Within rev-vdW-DF2, Hg2Cd [I4/mmm] is found to have a net moment of 0.00 μB per atom.
Within PBE, AlAsO4 [I4_1md] is found to have a net moment of 0.00 μB per atom.
Within r2SCAN+rVV10, ε-InSe [P-6m2] is found to have a net moment of 0.00 μB per atom.
Within HSE06, RaPb2F6 [I4/mmm] is found to have a net moment of 0.00 μB per atom.